Calculated properties

According to PBEsol, Mn4ZnGaN2 (space group P-6m2) has a volume of 10 Å³ per atom.